DFT results

1. Cu2 Mg1 Si1 Te4 (I-42m), carriers: holes: HSE hole mass in HSE06, in the lightest direction 0.41 mₑ, hole mass in HSE06, in the heaviest direction 0.47 mₑ, assured density-of-states mass of the holes in HSE06 0.59 mₑ, complexity factor of the holes in HSE06 1.5, assured complexity factor of the holes in HSE06 1.5, least vertical distance from the holes' band to the next, near its edge, in HSE06 0.02 eV
2. Ag2 Be1 S2 Se2 Si1 (Pc), carriers: holes: HSE hole mass in HSE06, in the lightest direction 0.29 mₑ, hole mass in HSE06, in the heaviest direction 1.46 mₑ, assured density-of-states mass of the holes in HSE06 0.80 mₑ, complexity factor of the holes in HSE06 1.6, assured complexity factor of the holes in HSE06 1.6, least vertical distance from the holes' band to the next, near its edge, in HSE06 0.02 eV
3. Ag1 Al1 Be2 Te4 (Pmn2_1), carriers: holes: HSE hole mass in HSE06, in the lightest direction 0.26 mₑ, hole mass in HSE06, in the heaviest direction 0.91 mₑ, assured density-of-states mass of the holes in HSE06 0.46 mₑ, complexity factor of the holes in HSE06 1.0, assured complexity factor of the holes in HSE06 1.0, least vertical distance from the holes' band to the next, near its edge, in HSE06 0.12 eV
4. Al1 Ga3 N4 (P2_1/m), carriers: holes: HSE hole mass in HSE06, in the lightest direction 0.30 mₑ, assured density-of-states mass of the holes in HSE06 1.72 mₑ, complexity factor of the holes in HSE06 3.4, assured complexity factor of the holes in HSE06 3.4, least vertical distance from the holes' band to the next, near its edge, in HSE06 0.32 eV
5. Mg2BeTe3 (Cmc21), carriers: holes: HSE hole mass in HSE06, in the lightest direction 0.74 mₑ, hole mass in HSE06, in the heaviest direction 0.89 mₑ, assured density-of-states mass of the holes in HSE06 0.97 mₑ, complexity factor of the holes in HSE06 1.3, assured complexity factor of the holes in HSE06 1.3, least vertical distance from the holes' band to the next, near its edge, in HSE06 0.01 eV
6. CuAlSiTe4 (I-4), carriers: holes: HSE hole mass in HSE06, in the lightest direction 0.47 mₑ, hole mass in HSE06, in the heaviest direction 0.60 mₑ, assured density-of-states mass of the holes in HSE06 0.48 mₑ, complexity factor of the holes in HSE06 0.9, assured complexity factor of the holes in HSE06 0.9, least vertical distance from the holes' band to the next, near its edge, in HSE06 0.05 eV
7. CaMg2Te3 (P63/mmc), carriers: holes: HSE hole mass in HSE06, in the lightest direction 0.24 mₑ, hole mass in HSE06, in the heaviest direction 1.04 mₑ, assured density-of-states mass of the holes in HSE06 0.53 mₑ, complexity factor of the holes in HSE06 1.1, assured complexity factor of the holes in HSE06 1.1, least vertical distance from the holes' band to the next, near its edge, in HSE06 0.04 eV
8. Cd2BeSe3 (Cmc21), carriers: holes: HSE hole mass in HSE06, in the lightest direction 0.51 mₑ, hole mass in HSE06, in the heaviest direction 1.25 mₑ, assured density-of-states mass of the holes in HSE06 0.67 mₑ, complexity factor of the holes in HSE06 0.9, assured complexity factor of the holes in HSE06 0.9, least vertical distance from the holes' band to the next, near its edge, in HSE06 0.04 eV
9. Ag2 Ge1 S4 Sr1 (I222), carriers: holes: HSE hole mass in HSE06, in the lightest direction 0.33 mₑ, hole mass in HSE06, in the heaviest direction 0.82 mₑ, assured density-of-states mass of the holes in HSE06 0.46 mₑ, complexity factor of the holes in HSE06 1.1, assured complexity factor of the holes in HSE06 1.1, least vertical distance from the holes' band to the next, near its edge, in HSE06 1.82 eV
10. Al4Sb2Te2Se (Cmc21), carriers: holes: HSE hole mass in HSE06, in the lightest direction 0.71 mₑ, hole mass in HSE06, in the heaviest direction 0.89 mₑ, assured density-of-states mass of the holes in HSE06 0.80 mₑ, complexity factor of the holes in HSE06 1.0, assured complexity factor of the holes in HSE06 1.0, least vertical distance from the holes' band to the next, near its edge, in HSE06 0.01 eV
11. Cl3 Ge1 H4 N1 (Pna2_1), carriers: holes: HSE hole mass in HSE06, in the lightest direction 0.51 mₑ, hole mass in HSE06, in the heaviest direction 0.82 mₑ, assured density-of-states mass of the holes in HSE06 0.67 mₑ, complexity factor of the holes in HSE06 1.0, assured complexity factor of the holes in HSE06 1.0, least vertical distance from the holes' band to the next, near its edge, in HSE06 0.63 eV